rhombohedral Mg$_4$Zn$_3$HgF$_8$ (space group R$\bar{3}$m, #166) was studied in GGA-PBEsol, where its highest zone-center phonon frequency of the computed cell equals 536.1 cm^-1.
A neutral vacancy on the W sublattice (site 1 of 2) in trigonal VW$_2$TaS$_8$ (space group P3m1, #156) (36-atom supercell) was studied in r2SCAN+D3(BJ) (remark: doubtful), where its total magnetic moment per cell equals 4.158 Bohr magnetons.
Within BEEF-vdW, Y4SeS4 (space group P-1) is found to have a near-Fermi-level density of states (DOS, window half-width ≈ 0.4 eV) of 0.371 states/eV per atom.
tetragonal PuPt$_2$Si$_2$ (space group P4/nmm, #129) was studied in r²SCAN (remark: not the ground state), where its net spin moment equals 1.0 μB/atom.
H substituting for O (next to 2 Sc and 1 Ta) in wolframite-type ScTaO4 (space group P2/c) (1 in 16) was studied in GGA-PBEsol, where its total magnetic moment per cell equals 1 Bohr magnetons.
A neutral Cd antisite on the Te site (next to 6 Pb) in trigonal Pb$_2$CdSeTe$_2$ (space group P3m1, #156) (24-atom supercell) was studied in r²SCAN, where its average displacement of first-nearest-neighbor atoms away from the defect site equals -0.014 angstrom and its largest displacement of a host atom equals 0.135 angstrom.
Within PBEsol+U, a neutral Sc antisite on the Ti site in trigonal Ba$_3$ScTi$_2$O$_9$ (space group P$\bar{3}$m1, #164) (30-atom supercell) (remark: doubtful) is found to have a total magnetic moment per cell of 0.181 Bohr magnetons.
Within GGA-PBEsol, Cd2GeSe4 (space group I-42m) is found to have a Hill-averaged shear modulus G$_H$ of 13.18 GPa, a Young's modulus E in the Hill approximation of 34.32 GPa, an elastic stiffness constant C$_{11}$ of 42.51 GPa, an elastic stiffness constant C$_{12}$ of 16.91 GPa and an elastic stiffness constant C$_{13}$ of 25.66 GPa.
Within r²SCAN, a Sb-on-Si substitution (next to 5 Si, 4 Ta and 1 W) in monoclinic TaWSi$_4$ (space group C2/m, #12) (substitution level 1/24) is found to have a substitution energy E$_{sub}$ of 1.7 eV.
The (101) surface of Zr5AgIn4 (space group P4/mmm) (9.2 Å film) was studied in r²SCAN, where its γ$_{surf}$ equals 1.7 J m-2.
Within HSEsol, a (11$\bar{2}$0)-oriented surface of rhombohedral Li$_4$ZnN$_2$ (space group R$\bar{3}$m, #166) (5.4 Å thin film) is found to have an EA of 2.4 eV.
trigonal Fe$_2$Co$_2$PtNi (space group P$\bar{3}$m1, #164) was studied in PBEsol+SOC, where its calculated band-gap energy equals 0.0 eV.
Within r2SCAN+SOC, Pd substituting for Cu in Au3Cu (space group Pm-3m) (25% Pd) is found to have a near-Fermi-level density of states (DOS, window half-width ≈ 0.4 eV) of 0.298 states/eV per atom.
Within HSE, Ag2SiSe3 (space group Cmc21) is found to have a volume per atom of 25 Å3/atom.
Within HISS+SOC, a (0 1 0)-oriented surface of orthorhombic YTaN$_2$O (space group Pmc2$_1$, #26) (6.1 Å thin film) is found to have an EA of 3.2 eV.
triclinic AlGa$_3$Te$_{10}$ (space group P1, #1) was studied in PET-OMAD-S+D3(BJ) (machine-learned potential), where its bulk modulus equals 33 GPa.
Within HSE, the (101) surface of Ti5Se4 (space group I4/m) (12.9 Å film) is found to have an electron work function of 3.4 eV.
A (0 0 1)-oriented surface of orthorhombic La$_2$HfZrPt$_2$ (space group Ibam, #72) (9.3 Å thin film) was studied in GGA-PBEsol, where its electron work function equals 3.1 eV.
Within AM05, a neutral vacancy on the Al sublattice (10-fold site) in hexagonal SrNi$_2$Al$_9$ (space group P6/mmm, #191) (24-atom supercell) is found to have a near-Fermi-level density of states (DOS, window half-width ≈ 0.4 eV) of 0.292 states/eV per atom.
BiCl6Li2Rb (space group #148) was studied in r²SCAN, where its calculated minimum direct energy gap equals 4.292 eV.
Mg2CdZn2Se5 (space group R3m) was studied in r2SCAN+D3(BJ)-ATM, where its volume per atom equals 25 Å3/atom.
Within HSE, a (10$\bar{1}$0)-oriented surface of rhombohedral Pb$_3$CdS$_2$Se$_2$ (space group R$\bar{3}$m, #166) (3.6 Å thin film) is found to have an ionization energy of 4.8 eV.
Within HSE03, ScNbC2 (space group P63/mmc) is found to have a calculated band-gap energy of 0.0 eV.
trigonal NaIrS$_2$ (space group P$\bar{3}$m1, #164) was studied in HSE, where its volume per atom equals 18 Å3/atom.